Simulation summary

AlN(0001) with a mixed 3:1 NH2:NH3 termination, one group on every top Al atom, Hf(NO3)4 adsorbed, 1.00 nm² slab cell, gas phase at 10 Pa; transition-state theory on ωB97M-V//r2SCAN+rVV10 (remark: not checked against measurements; the adsorbed molecule has a nearly broken bond; the polar slab has an unscreened field); log10 of the equilibrium site occupancy (fraction of sites) by the intact molecule at 250 °C, neglecting reactions -7.4
a-HfO2 with a surface OH coverage of 6.7 per nm², trimethoxy(phenyl)silane adsorbed, 1.19 nm² slab cell, gas phase at 10 Pa; transition-state theory on ωB97M-V//r2SCAN+rVV10 (remark: not checked against measurements; includes a surface proton's move; one patch of a glass that a learned potential made); log10 of the equilibrium site occupancy (fraction of sites) by the intact molecule at 250 °C, neglecting reactions -2.0
a-Al2O3 with a surface OH coverage of 7.2 per nm², bis(dimethylamino)dimethylsilane adsorbed, 1.11 nm² slab cell, gas phase at 10 Pa; transition-state theory on r2SCAN+rVV10 (remark: not checked against measurements; one patch of a glass that a learned potential made; the slab has a lower form); log10 of the equilibrium site occupancy (fraction of sites) by the intact molecule at 250 °C, neglecting reactions -4.6
clean W(110), HfCl4 adsorbed on a full inhibitor layer of HCOOH (bound by HCOOH → CHO2* + ½ H2; 7.4 per nm²), less one molecule per cell,, 1.48 nm² slab cell, gas phase at 10 Pa; transition-state theory on rev-vdW-DF2//r2SCAN+rVV10 (remark: not checked against measurements; with estimated vibrations); log10 of the equilibrium site occupancy (fraction of sites) by the intact molecule at 250 °C, neglecting reactions -0.2
clean Ru(0001), (2,4-dimethylpentadienyl)(ethylcyclopentadienyl)ruthenium adsorbed on a full inhibitor layer of butylphosphonic acid (bound by BuPO3H2 → PC4H10O3* + ½ H2; 5.7 per nm²), 1.57 nm² slab cell, gas phase at 10 Pa; transition-state theory on r2SCAN+rVV10 (remark: not checked against measurements; the reference layer relaxed to a lower form; with estimated vibrations); log10 of the equilibrium site occupancy (fraction of sites) by the intact molecule at 250 °C, neglecting reactions -10.1
amorphous SiO2 with 4.1 OH per nm², tetrakis(dimethylamido)hafnium adsorbed on a full inhibitor layer of acetic acid (bound by AcOH + OH* → C2H3O2* + H2O; 3.4 per nm²), less one molecule per cell,, 1.45 nm² cell, gas at 10 Pa; transition-state theory on r2SCAN+rVV10 (remark: not checked against measurements; one patch of a glass that a learned potential made; the slab has a lower form; with estimated vibrations); log10 of the equilibrium site occupancy (fraction of sites) by the intact molecule at 250 °C, neglecting reactions -9.5
clean Mo(110), MoCl5 adsorbed on a full inhibitor layer of 3-hexyne (bound by hexyne → C6H9* + ½ H2; 3.3 per nm²), less one molecule per cell,, 1.54 nm² slab cell, gas phase at 10 Pa; transition-state theory on optB88-vdW//r2SCAN+rVV10 (remark: not checked against measurements; with estimated vibrations); log10 of the equilibrium site occupancy (fraction of sites) by the intact molecule at 400 °C, neglecting reactions 0.0
a-Si3N4 with 4.3 NH2/nm² and 4.3 NH/nm², bis(2,4-dimethylpentadienyl)ruthenium adsorbed on a full inhibitor layer of acetylacetone (enol) (bound by Hacac + NH2* → C5H7O2* + NH3; 3.4 per nm²), 1.16 nm² slab cell, gas phase at 10 Pa; transition-state theory on ωB97M-V//r2SCAN+rVV10 (remark: not checked against measurements; one patch of a glass that a learned potential made; the slab has a lower form; with estimated vibrations); log10 of the equilibrium site occupancy (fraction of sites) by the intact molecule at 250 °C, neglecting reactions -8.2